Computed values

## trigonal ordered Sn0.375Si0.625 in P3m1
DFT (PBEsol) results
density of states within about 0.2 eV of the Fermi level: 0.219 states/eV per atom